Within LDA, Mn<sub>5</sub>Ir in Amm2, orthorhombic (remark: doubtful: it includes the strain energy of another functional's geometry) is found to have an enthalpy of formation of -0.09 eV atom⁻¹.
WFe<sub>6</sub>Ir in P4/mmm, tetragonal was studied in r²SCAN, where its enthalpy of formation equals 0.01 eV atom⁻¹.
Within MACE-MPA-0 (machine-learned potential), La<sub>6</sub>C<sub>2</sub>SnSb in Fm-3m, cubic is found to have an enthalpy of formation of -0.57 eV atom⁻¹.
Within GGA-PBEsol, MgLu<sub>2</sub>S<sub>3</sub> in P-3m1, trigonal is found to have an enthalpy of formation of -1.79 eV atom⁻¹.
Within GGA-PBEsol, CsKNa2Mg4As4 in I4mm is found to have an enthalpy of formation of -0.62 eV atom⁻¹.
Zr3Au2In in P4/mmm was studied in LDA, where its enthalpy of formation equals -0.53 eV atom⁻¹.
Ba<sub>5</sub>Hg in C2/m, monoclinic was studied in HSE06, where its enthalpy of formation equals -0.17 eV atom⁻¹.
Within HSE06, Ta<sub>4</sub>NbFe in C2/m, monoclinic is found to have an enthalpy of formation of 0.03 eV atom⁻¹.
Within HSE06, TiCr<sub>2</sub>TaC<sub>2</sub> in P6<sub>3</sub>/mmc, hexagonal (remark: doubtful: the cells may be in different spin or electronic states, so their differences needn't come from the stated change) is found to have an enthalpy of formation of 0.05 eV atom⁻¹.
Within MACE-MPA-0+D3(BJ) (machine-learned potential), LiO<sub>2</sub>I in Cmcm, orthorhombic is found to have an enthalpy of formation of -1.11 eV atom⁻¹.
Within GGA-PBEsol, ordered MgGe<sub>0.5</sub>Sn<sub>1.5</sub>O<sub>3</sub> in Cm, monoclinic is found to have an enthalpy of formation of -1.62 eV atom⁻¹.
Rh<sub>5</sub>Co in Cmmm, orthorhombic was studied in SevenNet-0 (machine-learned potential), where its enthalpy of formation equals 0.04 eV atom⁻¹.